DFT results

CoTeSe (P213) was studied in r2SCAN, where its max. atomic moment equals 1.14 Bohr magnetons, its saturation magnetization equals 0.20 T, its absolute value of the spin polarization at EF equals 94 % and its energy of the lowest non-ferromagnetic order relative to the ferromagnetic state equals 103 meV per magnetic atom.
Within r2SCAN+U, Cu5O30V12 (P-1) (remark: the magnetic order is undecided) is found to have a max. atomic moment of 0.71 Bohr magnetons, a saturation magnetization of 0.15 T and an energy of the lowest non-ferromagnetic order relative to the ferromagnetic state of 0.0 meV per magnetic atom.
Within r2SCAN+U, Cr2O5Ti (C2/c) is found to have a max. atomic moment of 2.36 Bohr magnetons, a saturation magnetization of 0.00 T and an energy of the lowest non-ferromagnetic order relative to the ferromagnetic state of -23 meV per magnetic atom.
Ir2Mn (I4/mmm) was studied in r2SCAN, where its max. atomic moment equals 3.40 Bohr magnetons, its saturation magnetization equals 0.00 T, its absolute value of the spin polarization at EF equals 0.00 % and its energy of the lowest non-ferromagnetic order relative to the ferromagnetic state equals -207 meV per magnetic atom.
O3PbTc (Cmc21) was studied in r2SCAN, where its max. atomic moment equals 1.41 Bohr magnetons and its saturation magnetization equals 0.00 T.
La5Si2IF (C2/c) was studied in r2SCAN, where its max. atomic moment equals 0.19 Bohr magnetons, its saturation magnetization equals 0.00 T, its absolute value of the spin polarization at EF equals 0.00 % and its energy of the lowest non-ferromagnetic order relative to the ferromagnetic state equals -10 meV per magnetic atom.
Within r2SCAN, S2V (I-4m2) is found to have a max. atomic moment of 1.04 Bohr magnetons, a saturation magnetization of 0.21 T, an absolute value of the spin polarization at EF of 100 % and an energy of the lowest non-ferromagnetic order relative to the ferromagnetic state of 25 meV per magnetic atom.
AgCa2Cu6O24Pt7 (P-1) was studied in r2SCAN+U (remark: the magnetic order is undecided), where its max. atomic moment equals 0.64 Bohr magnetons, its saturation magnetization equals 0.08 T and its absolute value of the spin polarization at EF equals 72 %.
WReCo2P2 (Pmn21) was studied in r2SCAN, where its max. atomic moment equals 0.62 Bohr magnetons, its saturation magnetization equals 0.18 T, its absolute value of the spin polarization at EF equals 47 % and its energy of the lowest non-ferromagnetic order relative to the ferromagnetic state equals 6 meV per magnetic atom.
Within r2SCAN, Cr2NaO4 (Fd-3m) is found to have a max. atomic moment of 2.17 Bohr magnetons, a saturation magnetization of 0.76 T, an absolute value of the spin polarization at EF of 100 % and an energy of the lowest non-ferromagnetic order relative to the ferromagnetic state of 19 meV per magnetic atom.
La2MnN3 (Immm) was studied in r2SCAN+rVV10, where its max. atomic moment equals 2.91 Bohr magnetons, its saturation magnetization equals 0.00 T and its energy of the lowest non-ferromagnetic order relative to the ferromagnetic state equals -150.5 meV per magnetic atom.
Mg4MnTaN6 (Fdd2) was studied in r2SCAN, where its max. atomic moment equals 2.65 Bohr magnetons, its saturation magnetization equals 0.21 T, its absolute value of the spin polarization at EF equals 69 % and its energy of the lowest non-ferromagnetic order relative to the ferromagnetic state equals 18 meV per magnetic atom.